1. an O vacancy with added Cl near the interface of amorphous HfO2 on amorphous SiO2, 1.2 Å into the amorphous HfO2 from interface 1: r2SCAN (remark: one site in one model; the glass itself may hold the carrier; includes a wider rearrangement of the stack; the same calculation in HSE06 missed its lab check) (+1/-1) charge transition level above the VBM of amorphous HfO2 3.99 eV